Q: What does r2SCAN meta-GGA give for Mg14MnZn in #187?
A: The magnetic moment is 0.25 μB per atom.

Task: estimate the r2SCAN meta-GGA result for U2Ni3PtSi4 in P-4m2.
Answer: atomic volume 15.4 Å^3/atom

Task: estimate the r²SCAN+rVV10 result for Cu3TeS in P21/m.
Answer: real permittivity ε′ at 633 nm 3.2 and ε_2 at 633 nm 2.6

Q: What does r²SCAN+U give for Ra4Mn3AmO12 in #166?
A: The average QTAIM atomic volume of Ra is 25.2 Å³, the average QTAIM atomic volume of Mn is 6.7 Å³, the average QTAIM atomic volume of Am is 14.9 Å³ and the average QTAIM atomic volume of O is 12.9 Å³.

Q: What does r²SCAN+rVV10 give for C10H20O2 in P21?
A: The m_n* at 8° to the bc-plane normal is 2.7 m_0, the m_e* along b is 3.5 m_0 and the effective electron mass at 8° to the c direction is 6.3 m_0.

Task: estimate the r2SCAN meta-GGA result for Sc2NbN3 in #62.
Answer: main component V_zz of the EFG tensor at Nb -2.20 ×10²¹ V/m², η of the EFG at Nb 0.81, Nb quadrupolar coupling constant C_Q (absolute value) 17.0 MHz and position of the highest-frequency peak in the niobium NQR spectrum 2.68 MHz

Task: estimate the r²SCAN+rVV10 result for C14H14OSe in #2.
Answer: conduction-band effective mass at 14° to the b direction 2.0 m_0, m_n* at 15° to the bc-plane normal 6.6 m_0 and effective electron mass at 8° to the c direction 16 m_0

Task: estimate the r²SCAN shifted to the HSE06 gap result for Ag2PdF8 in #12.
Answer: refractive index n (λ → ∞) 2.12, electronic dielectric constant 4.51, refractive index at 589 nm 2.45, Δn(λ → ∞) 0.194, Δn(589 nm) 0.249 and direct absorption onset at α = 1 μm⁻¹ 2.43 eV

Task: estimate the r2SCAN meta-GGA result for ordered In0.2Ga0.6Al0.2 in #12.
Answer: per-atom electron population of the occupied In(5s) states 1.2, In 5s-band center vs. E_F (occupied states) -4.77 eV, per-atom electron population of the occupied In(5p) states 1.7, In 5p-band center vs. E_F (occupied states) -3.62 eV, per-atom electron population of the occupied Ga(4s) states 1.2 and Ga 4s-band center vs. E_F (occupied states) -5.63 eV

Task: estimate the r2SCAN meta-GGA result for YMgCu2 in #38.
Answer: worst-axis ρ_0λ 17.3 ×10⁻¹⁶ Ω m²

Task: estimate the r²SCAN+rVV10 shifted to the HSE06 gap result for C10H11Cl4CuN3 in #2.
Answer: calculated absorption edge offset above E_g 0.01 eV, direct absorption onset at α = 10 μm⁻¹ 3.67 eV, direct absorption coefficient at 589 nm 0.00 per μm and ideal PCE at 0.5 μm absorber thickness (direct transitions only) 5.1 %

Task: estimate the r²SCAN+rVV10 result for Cs2AuZnO in #11.
Answer: ω_p 2.83 eV, Fermi-surface rms average of v_F 9.26 ×10⁵ m/s, ρ_0λ product 56.9 ×10⁻¹⁶ Ω m², smallest principal plasma frequency 0.16 eV, ω_p,max 4.89 eV and product of resistivity and electron mean free path along the most favourable axis 19.0 ×10⁻¹⁶ Ω m²

Q: What does r2SCAN meta-GGA give for CaAu2Ge2 in #139?
A: The Ca 3d partial density of states at the Fermi level per eV per Ca atom is 0.30, the Au 5d partial density of states at the Fermi level per eV per Au atom is 0.13, the Ge 4s partial density of states at the Fermi level per eV per Ge atom is 0.083 and the Ge 4p partial density of states at the Fermi level per eV per Ge atom is 0.59.

Q: What does r²SCAN+U give for Sr3Fe2PtO9 in P-3m1?
A: The shortest Fe–O bond length is 1.93 angstrom, the shortest Pt–O bond length is 1.97 angstrom and the shortest Sr–O bond length is 2.76 angstrom.

Q: What does r2SCAN meta-GGA give for Mg4GaGe3 in #25?
A: The worst-axis ρ_0λ is 23.8 ×10⁻¹⁶ Ω m².

Task: estimate the r²SCAN+U result for WMo2O6 in P42/mnm.
Answer: electron eff. mass (ab plane) 1.0 m_0 and electron effective mass along c 1.1 m_0

Q: What does r²SCAN+rVV10 give for Na4LiPa3Se8 in #166?
A: The magnetization is 0.11 T and the spin polarization at E_F is 100 %.

Q: What does r2SCAN meta-GGA give for Zr2CuAu3Al2 in #156?
A: The atomic volume is 17.7 Å^3/atom.

Q: What does r²SCAN+rVV10 give for the 121Sb Mössbauer parameters of Sn4BiSb in #47?
A: The δ_IS (Sb, rel. to InSb) is -2.92 mm/s and the quadrupolar coupling constant at the Sb nucleus is 0.53 mm/s.

Q: What does r²SCAN+U shifted to the HSE06 gap give for Rb3NiO3 in #12?
A: The n(589 nm) at 37° from c is 1.76, the refractive index along the b axis at 589 nm is 1.94 and the refractive index n at 50° from [100] (λ = 589 nm) is 1.95.

Q: What does r²SCAN+rVV10 give for BaAuSb in #187?
A: The Sb quadrupolar coupling constant C_Q (absolute value) is 326 MHz and the position of the highest-frequency peak in the antimony NQR spectrum is 97.8 MHz.

Task: estimate the r2SCAN meta-GGA result for Ba2Zn(BO3)2 in #12.
Answer: stiffness coefficient c11 136 GPa, stiffness coefficient c12 106 GPa, stiffness coefficient c13 24.5 GPa, stiffness coefficient c22 270 GPa, stiffness coefficient c23 61.8 GPa and stiffness coefficient c33 103 GPa

Task: estimate the r²SCAN+U result for Na2V(SO4)F3 in P-1.
Answer: main component V_zz of the EFG tensor at S -2.63 ×10²¹ V/m², η of the EFG at S 0.93, S quadrupolar coupling constant C_Q (absolute value) 4.42 MHz and position of the highest-frequency peak in the sulfur NQR spectrum 2.50 MHz

Q: What does r2SCAN meta-GGA give for Ni6Cu5Sb in #10?
A: The density of states at the Fermi energy is 0.50 per eV per atom.

Q: What does r²SCAN+U give for Ba3MnMo2O9 in #5?
A: The stiffness coefficient c44 is 67.5 GPa, the stiffness coefficient c55 is 63.7 GPa, the stiffness coefficient c66 is 71.2 GPa, the stiffness coefficient c15 is 9.1 GPa, the stiffness coefficient c25 is -7.1 GPa and the stiffness coefficient c35 is 3.1 GPa.

Task: estimate the r2SCAN meta-GGA result for MgZrZn10 in Pmmm (remark: metallic, and in good metals electrons carry most of the heat).
Answer: Pugh's ductility index (B/G) 1.73, P-wave velocity V_P 4.96 km/s, shear wave velocity 2.83 km/s, average sound velocity 3.15 km/s, Debye temperature T_D 375 K and minimum lattice thermal conductivity κ_min 0.95 W/m·K

Task: estimate the r2SCAN meta-GGA result for MgZr4Ir5 in #123.
Answer: shear elastic modulus 36.1 GPa, Young's modulus 102 GPa, Poisson ratio (ν) 0.41, mass per unit volume 12.9 g/cc, bulk modulus B 186 GPa and A^U 19

Task: estimate the r2SCAN meta-GGA result for Y3Au4Ge2Si2 in #71.
Answer: interband contribution to ε_2 at 3 eV 18 and interband contribution to ε_2 at 5 eV 7.4

Task: estimate the r2SCAN meta-GGA result for Ag2Au4Sn in #65.
Answer: interband contribution to ε_2 at 3 eV 6.6 and interband contribution to ε_2 at 5 eV 4.2

Q: What does r2SCAN meta-GGA give for Ta5MnFe4 in P4/mmm?
A: The average QTAIM atomic volume of Ta is 14.6 Å³, the average QTAIM atomic volume of Mn is 13.8 Å³ and the average QTAIM atomic volume of Fe is 14.0 Å³.

Q: What does r2SCAN meta-GGA give for Ca2IrSi3 in #69?
A: The reflectivity at 450 nm is 37 %, the reflectivity at 550 nm is 45 %, the reflectivity at 633 nm is 47 % and the reflectivity at 650 nm is 48 %.

Q: What does r2SCAN meta-GGA give for La2Co2Ga2N in #12?
A: The worst-axis ρ_0λ is 128 ×10⁻¹⁶ Ω m².